scheelite-type YVO4 (I41/a); DFT (r2SCAN); ΔH$_{f}$ -3.28 eV/atom
Ti$_{6}$Ga$_{2}$C (P4/mmm); hybrid DFT (HSE06); ΔH$_{f}$ -0.53 eV/atom
Ga$_{3}$SiCN$_{3}$ (Pm); AM05 (remark: doubtful: it includes the strain energy of another functional's geometry); ΔH$_{f}$ -0.58 eV/atom
HfMoGe$_{4}$ (C2/m); r2SCAN+SOC; ΔH$_{f}$ -0.18 eV/atom
Ta$_{4}$AuC$_{2}$P (P$\bar{6}$m2); hybrid DFT (HSE06); ΔH$_{f}$ -0.72 eV/atom
CuSnAsTe (R3m); LAK (remark: doubtful: it includes the strain energy of another functional's geometry); ΔH$_{f}$ -0.14 eV/atom
Mn2FeSi (F-43m); RPA@PBEsol (remark: not the ground state; doubtful: it includes the strain energy of another functional's geometry); ΔH$_{f}$ -0.29 eV/atom
MgScCu$_{3}$Ag (R3m); r2SCAN-L; ΔH$_{f}$ -0.15 eV/atom
CaNiAsN (P4/nmm); DFT (PBEsol); ΔH$_{f}$ -0.72 eV/atom
CaFe2Si2N (I4/mmm); DFT (r2SCAN); ΔH$_{f}$ -0.60 eV/atom
Cs$_{2}$Ag$_{2}$TiSe$_{4}$ (C222); DFT (PBEsol); ΔH$_{f}$ -0.95 eV/atom
LaNi$_{2}$BiC (Cmcm); DFT (PBEsol); ΔH$_{f}$ -0.21 eV/atom
Zr$_{3}$N$_{2}$ (R$\bar{3}$m); DFT (r2SCAN); ΔH$_{f}$ -1.60 eV/atom
ZnVF$_{6}$ (P312); DFT (r2SCAN); ΔH$_{f}$ -2.90 eV/atom
WVSi2 (P-6m2); PET-OMAD-S (machine-learned potential); ΔH$_{f}$ -0.24 eV/atom
wolframite-type MgMoO$_{4}$; DFT (PBEsol); ΔH$_{f}$ -2.34 eV/atom; vs experimental value: MgMoO4 (C2/m): formation enthalpy = -329.9 kcal/mol (298 K)
TiZr$_{4}$ (I4/m); rev-vdW-DF2 (remark: doubtful: it includes the strain energy of another functional's geometry); ΔH$_{f}$ 0.06 eV/atom
Mg$_{2}$RuGa$_{3}$ (R$\bar{3}$m); DFT-LDA (remark: doubtful: it includes the strain energy of another functional's geometry); ΔH$_{f}$ -0.31 eV/atom
TeO$_{3}$ (Pnna); DFT (PBEsol); ΔH$_{f}$ -0.87 eV/atom; vs experimental value: TeO3 (R-3c): formation enthalpy = -352 kJ/mol, or -0.911 eV/atom
Zr$_{4}$Ti$_{4}$Si$_{3}$Ge (I4mm); MS1 (remark: doubtful: it includes the strain energy of another functional's geometry); ΔH$_{f}$ -0.75 eV/atom
CaAg$_{5}$ (F$\bar{4}$3m); DFT (PBEsol); ΔH$_{f}$ -0.16 eV/atom
LiZn$_{2}$InO$_{4}$ (I$\bar{4}$2m); optB88-vdW; ΔH$_{f}$ -1.77 eV/atom
TiAuZn2 (Fm-3m); DFT (PBEsol); ΔH$_{f}$ -0.25 eV/atom
Ir$_{4}$N (Pm$\bar{3}$m); SevenNet-l3i5 (machine-learned potential); ΔH$_{f}$ 0.74 eV/atom